First-principles data

## Mo3CrC4 (space group Imm2), (100) surface plane, 7.1 Å thick
BLYP results
vacuum work function: 3.78 eV